Computed values

gaseous WFCl5, name: pentachlorofluorotungsten / binary-encounter-Bethe (BEB) theory on G0W0 levels//ωB97X-D3(BJ) (remark: not checked against measurements) / σ_ion (total, electron impact, 12 eV): 0.150 Å² / σ_ion (total, electron impact, 15 eV): 2.62 Å² / σ_ion (total, electron impact, 20 eV): 7.97 Å² / σ_ion (total, electron impact, 30 eV): 15.2 Å² / σ_ion (total, electron impact, 50 eV): 21.1 Å² / σ_ion (total, electron impact, 70 eV): 22.3 Å²
gaseous TiMeCl3, name: trichloro(methyl)titanium / binary-encounter-Bethe (BEB) theory on Hartree-Fock orbitals with an ωB97M-V threshold (remark: not checked against measurements) / σ_ion (total, electron impact, 12 eV): 0.0947 Å² / σ_ion (total, electron impact, 15 eV): 1.27 Å²
gaseous AuCl(N2), name: chloro(dinitrogen)gold / binary-encounter-Bethe (BEB) theory on G0W0 levels//ωB97X-D3(BJ) (remark: not checked against measurements) / σ_ion (total, electron impact, 12 eV): 0.589 Å² / σ_ion (total, electron impact, 15 eV): 2.25 Å² / σ_ion (total, electron impact, 20 eV): 4.90 Å² / σ_ion (total, electron impact, 30 eV): 8.76 Å² / σ_ion (total, electron impact, 50 eV): 12.0 Å² / σ_ion (total, electron impact, 70 eV): 12.7 Å²
gaseous SiOCl, name: chlorooxosilicon / binary-encounter-Bethe (BEB) theory on G0W0 levels//ωB97X-D3(BJ) (remark: not checked against measurements) / σ_ion (total, electron impact, 12 eV): 0.106 Å² / σ_ion (total, electron impact, 15 eV): 0.923 Å² / σ_ion (total, electron impact, 20 eV): 2.77 Å² / σ_ion (total, electron impact, 30 eV): 5.28 Å² / σ_ion (total, electron impact, 50 eV): 7.36 Å² / σ_ion (total, electron impact, 70 eV): 7.80 Å²
gaseous Ta(O)Me3, name: trimethyloxotantalum / binary-encounter-Bethe (BEB) theory on G0W0 levels//ωB97X-D3(BJ) (remark: not checked against measurements) / σ_ion (total, electron impact, 12 eV): 0.457 Å² / σ_ion (total, electron impact, 15 eV): 2.29 Å² / σ_ion (total, electron impact, 20 eV): 6.22 Å² / σ_ion (total, electron impact, 30 eV): 11.5 Å² / σ_ion (total, electron impact, 50 eV): 15.5 Å² / σ_ion (total, electron impact, 70 eV): 16.4 Å²
gaseous YCl3(C2H4), name: trichloro(ethylene)yttrium / binary-encounter-Bethe (BEB) theory on G0W0 levels//ωB97X-D3(BJ) (remark: not checked against measurements) / σ_ion (total, electron impact, 12 eV): 0.302 Å² / σ_ion (total, electron impact, 15 eV): 3.27 Å² / σ_ion (total, electron impact, 20 eV): 8.00 Å² / σ_ion (total, electron impact, 30 eV): 14.2 Å² / σ_ion (total, electron impact, 50 eV): 19.1 Å² / σ_ion (total, electron impact, 70 eV): 19.8 Å²
gaseous GaCl2(SMe), name: dichloro(methanethiolato)gallium / binary-encounter-Bethe (BEB) theory on G0W0 levels//ωB97X-D3(BJ) (remark: not checked against measurements) / σ_ion (total, electron impact, 12 eV): 0.438 Å² / σ_ion (total, electron impact, 15 eV): 2.52 Å² / σ_ion (total, electron impact, 20 eV): 6.45 Å² / σ_ion (total, electron impact, 30 eV): 11.6 Å² / σ_ion (total, electron impact, 50 eV): 15.4 Å² / σ_ion (total, electron impact, 70 eV): 16.0 Å²
gaseous FeH(CO), name: carbonylhydridoiron / binary-encounter-Bethe (BEB) theory on Hartree-Fock orbitals with an ωB97M-V threshold (remark: not checked against measurements) / σ_ion (total, electron impact, 12 eV): 0.472 Å² / σ_ion (total, electron impact, 15 eV): 1.13 Å²
gaseous BeO, name: beryllium monoxide / binary-encounter-Bethe (BEB) theory on G0W0 levels//ωB97X-D3(BJ) (remark: not checked against measurements) / σ_ion (total, electron impact, 12 eV): 0.438 Å² / σ_ion (total, electron impact, 15 eV): 1.22 Å² / σ_ion (total, electron impact, 20 eV): 2.23 Å² / σ_ion (total, electron impact, 30 eV): 3.42 Å² / σ_ion (total, electron impact, 50 eV): 4.35 Å² / σ_ion (total, electron impact, 70 eV): 4.53 Å²
gaseous NiOF, name: fluorooxonickel / binary-encounter-Bethe (BEB) theory on Hartree-Fock orbitals with an ωB97M-V threshold (remark: not checked against measurements; its ionization threshold is unsure) / σ_ion (total, electron impact, 12 eV): 0.00226 Å² / σ_ion (total, electron impact, 15 eV): 0.166 Å²
gaseous SnOF, name: fluorooxotin / binary-encounter-Bethe (BEB) theory on G0W0 levels//ωB97X-D3(BJ) (remark: not checked against measurements) / σ_ion (total, electron impact, 12 eV): 0.130 Å² / σ_ion (total, electron impact, 15 eV): 0.720 Å² / σ_ion (total, electron impact, 20 eV): 2.11 Å² / σ_ion (total, electron impact, 30 eV): 4.04 Å² / σ_ion (total, electron impact, 50 eV): 5.77 Å² / σ_ion (total, electron impact, 70 eV): 6.29 Å²
gaseous SiH(OMe)3, name: trimethoxysilane / binary-encounter-Bethe (BEB) theory on Hartree-Fock orbitals with an ωB97M-V threshold (remark: not checked against measurements) / σ_ion (total, electron impact, 12 eV): 0.120 Å² / σ_ion (total, electron impact, 15 eV): 1.05 Å²
gaseous GeMe3(O2CH), name: (formato)trimethylgermane / binary-encounter-Bethe (BEB) theory on G0W0 levels//ωB97X-D3(BJ) (remark: not checked against measurements) / σ_ion (total, electron impact, 12 eV): 0.331 Å² / σ_ion (total, electron impact, 15 eV): 1.76 Å² / σ_ion (total, electron impact, 20 eV): 5.74 Å² / σ_ion (total, electron impact, 30 eV): 11.7 Å² / σ_ion (total, electron impact, 50 eV): 16.7 Å² / σ_ion (total, electron impact, 70 eV): 17.9 Å²
gaseous NbCl5(thf), name: pentachloro(tetrahydrofuran)niobium / binary-encounter-Bethe (BEB) theory on Hartree-Fock orbitals with an ωB97M-V threshold (remark: not checked against measurements) / σ_ion (total, electron impact, 12 eV): 0.211 Å² / σ_ion (total, electron impact, 15 eV): 2.69 Å² / σ_ion (total, electron impact, 20 eV): 9.38 Å² / σ_ion (total, electron impact, 30 eV): 19.0 Å² / σ_ion (total, electron impact, 50 eV): 27.3 Å² / σ_ion (total, electron impact, 70 eV): 29.2 Å²
gaseous AsH2Cl, name: chloroarsine / binary-encounter-Bethe (BEB) theory on G0W0 levels//ωB97X-D3(BJ) (remark: not checked against measurements) / σ_ion (total, electron impact, 12 eV): 0.313 Å² / σ_ion (total, electron impact, 15 eV): 1.53 Å² / σ_ion (total, electron impact, 20 eV): 3.70 Å² / σ_ion (total, electron impact, 30 eV): 6.44 Å² / σ_ion (total, electron impact, 50 eV): 8.26 Å² / σ_ion (total, electron impact, 70 eV): 8.37 Å²
gaseous RhCl(OH), name: chloro(hydroxo)rhodium / binary-encounter-Bethe (BEB) theory on Hartree-Fock orbitals with an ωB97M-V threshold (remark: not checked against measurements) / σ_ion (total, electron impact, 12 eV): 0.142 Å² / σ_ion (total, electron impact, 15 eV): 1.18 Å²
gaseous NbO2Cl, name: chlorodioxoniobium / binary-encounter-Bethe (BEB) theory on Hartree-Fock orbitals with an ωB97M-V threshold (remark: not checked against measurements) / σ_ion (total, electron impact, 12 eV): 0.0693 Å² / σ_ion (total, electron impact, 15 eV): 0.744 Å² / σ_ion (total, electron impact, 20 eV): 2.87 Å²
gaseous GeF(NH2), name: amidofluorogermanium / binary-encounter-Bethe (BEB) theory on G0W0 levels//ωB97X-D3(BJ) (remark: not checked against measurements) / σ_ion (total, electron impact, 12 eV): 0.323 Å² / σ_ion (total, electron impact, 15 eV): 1.04 Å² / σ_ion (total, electron impact, 20 eV): 2.53 Å² / σ_ion (total, electron impact, 30 eV): 4.75 Å² / σ_ion (total, electron impact, 50 eV): 6.66 Å² / σ_ion (total, electron impact, 70 eV): 7.15 Å²
gaseous InBr3(C2H4), name: tribromo(ethylene)indium / binary-encounter-Bethe (BEB) theory on G0W0 levels//ωB97X-D3(BJ) (remark: not checked against measurements) / σ_ion (total, electron impact, 12 eV): 1.19 Å² / σ_ion (total, electron impact, 15 eV): 4.71 Å² / σ_ion (total, electron impact, 20 eV): 9.97 Å² / σ_ion (total, electron impact, 30 eV): 16.6 Å² / σ_ion (total, electron impact, 50 eV): 21.4 Å² / σ_ion (total, electron impact, 70 eV): 21.9 Å²
gaseous ZnCl2(thf), name: dichloro(tetrahydrofuran)zinc / binary-encounter-Bethe (BEB) theory on G0W0 levels//ωB97X-D3(BJ) (remark: not checked against measurements) / σ_ion (total, electron impact, 12 eV): 0.434 Å² / σ_ion (total, electron impact, 15 eV): 2.71 Å² / σ_ion (total, electron impact, 20 eV): 7.11 Å² / σ_ion (total, electron impact, 30 eV): 13.8 Å² / σ_ion (total, electron impact, 50 eV): 19.6 Å² / σ_ion (total, electron impact, 70 eV): 21.1 Å²
gaseous HONO, name: nitrous acid / binary-encounter-Bethe (BEB) theory on G0W0 levels//ωB97X-D3(BJ) (remark: not checked against measurements) / σ_ion (total, electron impact, 12 eV): 0.0203 Å² / σ_ion (total, electron impact, 15 eV): 0.254 Å² / σ_ion (total, electron impact, 20 eV): 0.967 Å² / σ_ion (total, electron impact, 30 eV): 2.47 Å² / σ_ion (total, electron impact, 50 eV): 4.08 Å² / σ_ion (total, electron impact, 70 eV): 4.70 Å²
gaseous TeO2Cl2, name: dichlorodioxotellurium / binary-encounter-Bethe (BEB) theory on Hartree-Fock orbitals with an ωB97M-V threshold (remark: not checked against measurements) / σ_ion (total, electron impact, 12 eV): 0.0169 Å² / σ_ion (total, electron impact, 15 eV): 0.470 Å² / σ_ion (total, electron impact, 20 eV): 2.84 Å²
gaseous CuCl(OH), name: chloro(hydroxo)copper / binary-encounter-Bethe (BEB) theory on Hartree-Fock orbitals with an ωB97M-V threshold (remark: not checked against measurements) / σ_ion (total, electron impact, 12 eV): 0.137 Å² / σ_ion (total, electron impact, 15 eV): 0.912 Å² / σ_ion (total, electron impact, 20 eV): 2.50 Å²
gaseous RuF3(NH2), name: amidotrifluororuthenium / binary-encounter-Bethe (BEB) theory on G0W0 levels//ωB97X-D3(BJ) (remark: not checked against measurements; a ground state's spin is unsure) / σ_ion (total, electron impact, 12 eV): 0.0600 Å² / σ_ion (total, electron impact, 15 eV): 0.636 Å² / σ_ion (total, electron impact, 20 eV): 2.70 Å² / σ_ion (total, electron impact, 30 eV): 6.12 Å² / σ_ion (total, electron impact, 50 eV): 9.53 Å² / σ_ion (total, electron impact, 70 eV): 10.8 Å²
gaseous RhF3, name: rhodium trifluoride / binary-encounter-Bethe (BEB) theory on Hartree-Fock orbitals with an ωB97M-V threshold (remark: not checked against measurements) / σ_ion (total, electron impact, 12 eV): 0.00511 Å² / σ_ion (total, electron impact, 15 eV): 0.0846 Å²
gaseous CF2Cl, name: chlorodifluoromethyl radical / binary-encounter-Bethe (BEB) theory on G0W0 levels//ωB97X-D3(BJ) (remark: not checked against measurements) / σ_ion (total, electron impact, 12 eV): 0.0759 Å² / σ_ion (total, electron impact, 15 eV): 0.442 Å² / σ_ion (total, electron impact, 20 eV): 1.54 Å² / σ_ion (total, electron impact, 30 eV): 3.73 Å² / σ_ion (total, electron impact, 50 eV): 5.98 Å² / σ_ion (total, electron impact, 70 eV): 6.76 Å²
gaseous VOBr2, name: dibromooxovanadium / binary-encounter-Bethe (BEB) theory on Hartree-Fock orbitals with an ωB97M-V threshold (remark: not checked against measurements; its ionization threshold is unsure) / σ_ion (total, electron impact, 12 eV): 0.158 Å²
gaseous MgCl(OEt), name: chloro(ethoxo)magnesium / binary-encounter-Bethe (BEB) theory on G0W0 levels//ωB97X-D3(BJ) (remark: not checked against measurements) / σ_ion (total, electron impact, 12 eV): 0.450 Å² / σ_ion (total, electron impact, 15 eV): 2.16 Å² / σ_ion (total, electron impact, 20 eV): 5.41 Å² / σ_ion (total, electron impact, 30 eV): 9.82 Å² / σ_ion (total, electron impact, 50 eV): 13.3 Å² / σ_ion (total, electron impact, 70 eV): 13.9 Å²
gaseous VF3, name: vanadium trifluoride / binary-encounter-Bethe (BEB) theory on G0W0 levels//ωB97X-D3(BJ) (remark: not checked against measurements) / σ_ion (total, electron impact, 12 eV): 0.0508 Å² / σ_ion (total, electron impact, 15 eV): 0.183 Å² / σ_ion (total, electron impact, 20 eV): 1.30 Å² / σ_ion (total, electron impact, 30 eV): 3.35 Å² / σ_ion (total, electron impact, 50 eV): 5.49 Å² / σ_ion (total, electron impact, 70 eV): 6.46 Å²
gaseous WF5(NHtBu), name: (tert-butylamido)pentafluorotungsten / binary-encounter-Bethe (BEB) theory on G0W0 levels//ωB97X-D3(BJ) (remark: not checked against measurements) / σ_ion (total, electron impact, 12 eV): 0.108 Å² / σ_ion (total, electron impact, 15 eV): 0.976 Å² / σ_ion (total, electron impact, 20 eV): 5.11 Å² / σ_ion (total, electron impact, 30 eV): 12.5 Å² / σ_ion (total, electron impact, 50 eV): 19.6 Å² / σ_ion (total, electron impact, 70 eV): 22.1 Å²